| compound | symmetry | case | functional | result |
|---|---|---|---|---|
| In₂AgAsS₂ | I4̄m2 | at 1 GPa | r²SCAN | calculated smallest direct gap 0.287 eV |
| MnAl2Si | P63/mmc | - | r²SCAN | calculated band gap 0.00 eV |